Q: What does r²SCAN give for an Au_Co center (site 5 of 6) in Co₁₁Ir₃ (P6̄m2, no. 187) (9.09% Au-doped)?
A: The electronic density of states near the Fermi level (within about 0.4 eV) is 0.890 states/eV per atom, the DOS spin polarization near E_F is -44.90 %, the total spin magnetic moment of the cell is 20.08 Bohr magnetons and the highest spin magnetic moment among all atomic sites is 2.034 Bohr magnetons.

Q: What does HISS give for AgPdSrBa (C2, no. 5)?
A: The electronic density of states near the Fermi level (within about 0.4 eV) is 0.434 states/eV per atom.

Q: What does BEEF-vdW give for ScTe (P6₃/mmc, no. 194)?
A: The electronic density of states near the Fermi level (within about 0.4 eV) is 0.722 states/eV per atom.

Q: What does WC give for an Ag_Ru center in Al₅RuMo₂ (P4/mmm, no. 123) (1/4 substitution)?
A: The electronic density of states near the Fermi level (within about 0.4 eV) is 0.632 states/eV per atom.

Q: What does r²SCAN give for a neutral Ge vacancy (5-fold site) in Ir5Ge7 (I4mm) (36-atom cell)?
A: The electronic density of states near the Fermi level (within about 0.4 eV) is 0.334 states/eV per atom.

Q: What does PBEsol give for a Mn_Ti center (site 2 of 2) in Al₃AgTi₂ (P3m1, no. 156) (1/8 substitution)?
A: The electronic density of states near the Fermi level (within about 0.4 eV) is 0.714 states/eV per atom, the DOS spin polarization near E_F is 2.33 %, the total spin magnetic moment of the cell is 2.975 Bohr magnetons and the highest spin magnetic moment among all atomic sites is 2.752 Bohr magnetons.

Q: What does r²SCAN give for a Sn_Ga center (10-fold site) in Ga₃Cu₂Sc₃ (Cmcm, no. 63) (1/18 substitution)?
A: The electronic density of states near the Fermi level (within about 0.4 eV) is 0.557 states/eV per atom.

Q: What does PBEsol give for a Mo_Fe center in Fe₄MnSc (F4̄3m, no. 216) (25% Mo-doped)?
A: The electronic density of states near the Fermi level (within about 0.4 eV) is 0.878 states/eV per atom, the DOS spin polarization near E_F is -10.88 %, the total spin magnetic moment of the cell is 6.825 Bohr magnetons and the highest spin magnetic moment among all atomic sites is 3.188 Bohr magnetons.